Calculated properties

Q: What does PBEsol give for Y2TaNbO8 in No. 115 (m/n superlattice, m = 1, n = 1) (remark: doubtful: it includes the strain energy of another functional's geometry)?
A: The formation energy is -3.21 eV/atom.

Task: estimate the Stillinger-Weber (force field) result for CdHgSSe in No. 17 (m/n superlattice, m = 1, n = 1).
Answer: bulk modulus 58 GPa

Task: estimate the HSE06 result for AlGaSb2 in P3m1 (1 + 1 superlattice).
Answer: calculated band gap 0.68 eV

Task: estimate the PBEsol result for Yb2RbTlS2Se2 in R3m (2 + 2 superlattice).
Answer: volume 26.3 Å³/atom